{"formula": "SrCu5", "sg": "No. 191", "case": "+3% biaxial strain in the (0001) plane", "xc": "revPBE+D3(BJ)", "density of states within about 0.4 eV of the Fermi level [states/eV per atom]": 0.406}